{"compound": "Sc₂Pd₈Zn₂In₃Ga", "space_group": "Immm", "method": "optB88-vdW", "remark": "doubtful: it includes the strain energy of another functional's geometry", "mixing energy relative to ScPd₄ZnGa₂ and ScPd₄ZnIn₂ in the Immm structure [meV atom⁻¹]": 5.130}